[DFT-PBEsol] monoclinic CuCrOS (#6), neutral O-site vacancy (site 1 of 2), 32-atom supercell, elemental reference states: formation energy E_f = 3.34 eV
[DFT-PBEsol] trigonal In₂GaP₂Bi (#156), Se incorporated on the P sublattice (next to 1 Ga and 3 In), with 12.5% selenium and -1% equibiaxial strain parallel to (0001) in the ordered crystal's frame: unit-cell edge length a = 4.213 Å, cell parameter along the c axis = 10.64 Å, doped-site bond distance d_avg, averaged over the 4 nearest neighbours = 2.676 Å, change in average atomic volume = 1.339 %
[DFT-PBE] tetragonal IrCuAl₄ (#97): calculated band-gap energy = 0.00 eV
[DFT-PBEsol] monoclinic SnGe₂SiO₈ (#12), neutral O self-interstitial, calculated in a cell of 36 atoms: maximum host-atom displacement Δr_max = 0.954 Å
[r2SCAN+rVV10] (001)-oriented monoclinic Ni₃Bi₄ surface (#12), 16.3 Å slab (remark: doubtful: it includes the strain energy of another functional's geometry): surface energy = 0.31 J m⁻²
[DFT-PBEsol] Cd3SSeTe (Imm2), (010) surface, 8.9 Å film (remark: doubtful: it includes the strain energy of another functional's geometry): surface energy = 0.31 J m⁻²
[TASK] cubic BaSrZrPbO₆ (#216): average electron effective mass = 0.36 m0
[r2SCAN+D3(BJ)] In3GaTeSe3 (P3m1): unit-cell edge length a = 4.026 Å, cell parameter along the c axis = 17.09 Å
[rev-vdW-DF2] orthorhombic TaWC₂ (#25), neutral antisite W on the Ta sublattice, 32-atom supercell, elemental reference states (remark: doubtful: it includes the strain energy of another functional's geometry): formation energy E_f = 0.02 eV
[DFT-PBEsol] (001)-oriented rock-salt cadmium(II) oxide surface, 9.4 Å slab: surface energy = 0.68 J m⁻²; vs measured: CdO (Fm-3m): mean surface energy = 0.5 J/m² (rough surface enthalpy from heat of dissolution of powder, heat of solution calorimetry)
[PET-MAD-S 1.6 (machine-learned potential)] ZnGeN2 (R-3m): enthalpy of formation = 0.08 eV atom⁻¹
[r2SCAN+rVV10] monoclinic In₄Se₃S (#8): average electron effective mass = 0.12 m0
[DFT-PBE] trigonal Cd₅HgS₃Te₃ (#156), Bi incorporated on the Te sublattice (site 2 of 3), site fraction 1/9 (remark: doubtful: it includes the strain energy of another functional's geometry): ΔE_sub = 1.81 eV
[DFT-PBE] cubic Laves phase HfW₂, Sc incorporated on the Hf sublattice, site fraction 1/8 (remark: doubtful: it includes the strain energy of another functional's geometry): ΔE_sub = 0.68 eV
[DFT-PBEsol] (001)-oriented pyrite-type stannic oxide surface (#205), 7.7 Å slab: ionisation energy = 7.26 eV; vs measured: SnO2 (P42/mnm): ionisation energy = 8.6 eV
[DFT-HSE06] 1T-HfS2 (P-3m1), sheet, 1 layer: calculated band-gap energy = 2.02 eV; vs measured: bulk HfS2 (P-3m1): band gap = 2.0 eV (indirect)